First-principles data

[r2SCAN] molybdenum in Im-3m, no. 229, ordered alloy formed by replacing 1 out of every 16 Mo atoms with Bi, neutral Mo15Bi supercell, space group Pm-3m: mean a-axis lattice parameter in terms of the host cell = 3.180 Å
[PBEsol] copper in Fm-3m, no. 225, ordered alloy formed by replacing 1 out of every 16 Cu atoms with Sc, charge-neutral Cu15Sc supercell (Im-3m): mean a-axis lattice parameter in terms of the host cell = 3.621 Å